Computed values

Q: What does hybrid DFT (HSE06) give for interstitial O in amorphous In-Ga-Zn oxide (In:Ga:Zn = 2:1:2) (at a site where it rests at charge 0 as a peroxide ion, with O bonded to Ga at 1.88 Å, In at 2.24 Å, and O bonded to In at 2.19 Å, In at 2.24 Å) (remark: a learned potential made the glass; not checked against measurements, and a related check on crystals missed; a single hole may be bound too weakly; one site in one model; includes a lasting rearrangement of the glass; a lower form of another sort isn't counted)?
A: The effective U of the defect is -0.99 eV.

Task: estimate the r2SCAN+rVV10 result for an interstitial O defect in the near-interface region of an amorphous Al2O3/monolayer MoS2 stack (0.2 Å into the monolayer MoS2 from interface 1, bonded to 1 S at charge 0, bonded to 1 Al + 1 S at charge -2) (remark: one site in one model; includes a wider rearrangement of the stack; not converged with the cell's size; the same calculation in HSE06 missed its lab check).
Answer: effective U for charge state -1 -0.01 eV

Task: estimate the hybrid DFT (HSE06) result for interstitial H near the interface of Si3N4 on Si(111) (0.3 Å into the Si from interface 1, bonded to 1 N at charge +1, bonded to 1 Si at charge -1) (remark: one site in one model; its depth differs with its charge; this method missed its lab check).
Answer: effective U for charge state 0 -0.33 eV

Task: estimate the HISS result for O vacancy near the amorphous La2O3/amorphous SiO2 interface (1.5 Å into the amorphous SiO2 from interface 2, at a site bonded to 1 La + 2 Si) (remark: one site in one model; includes a wider rearrangement of the stack; not converged with the cell's size; the same calculation in HSE06 missed its lab check).
Answer: effective U for charge state +1 0.36 eV

Task: estimate the hybrid DFT (HSE06) result for In on As's site near the interface of HfO2 on In-terminated InAs(001) (5.0 Å into the InAs from interface 2, the lower cation-terminated (001) face of InAs against HfO2, at a site bonded to 4 In) (remark: one site in one model; this method missed its lab check).
Answer: effective U for charge state +1 0.24 eV, effective U for charge state 0 0.30 eV and effective U for charge state -1 0.32 eV

Q: What does HISS give for C on Si's site near the interface of nitrided SiO2 on the polar faces of 4H-SiC (1.1 Å into the 4H-SiC from interface 2, the C face, (000-1), of 4H-SiC against nitrided SiO2, at a site bonded to 2 C + 2 N) (remark: one site in one model; includes a wider rearrangement of the stack; the same calculation in HSE06 missed its lab check)?
A: The effective U for charge state -1 is 0.96 eV.

Q: What does hybrid DFT (HSE06) give for interstitial O near the a-HfO2/a-InGaZn4O7 interface (0.1 Å into the amorphous HfO2 from interface 2, bonded to 1 O at charge +2, bonded to 2 Hf + 1 In at charge -2) (remark: one site in one model; the defect moves or rebonds away from this site; not converged with the cell's size; its depth differs with its charge; this method missed its lab check)?
A: The effective U for charge state -1 is -1.69 eV.

Task: estimate the HISS result for an interstitial O defect in the near-interface region of an amorphous HfO2/monolayer MoS2 stack (5.5 Å into the amorphous HfO2 from interface 1, bonded to 1 Hf + 1 O at charge +1, bonded to 3 Hf at charge -2) (remark: one site in one model; includes a wider rearrangement of the stack; the defect moves or rebonds away from this site; its depth differs with its charge; the same calculation in HSE06 missed its lab check).
Answer: effective U for charge state 0 1.57 eV and effective U for charge state -1 -0.50 eV